DFT results

Crystal, Symmetry, Case, Functional, "Near-Fermi-level density of states (DOS, window half-width ≈ 0.2 eV) [states/eV per atom]"
tetragonal V3P, I-4, "(110) slab, 13.1 Å film", DFT (PBEsol), 0.966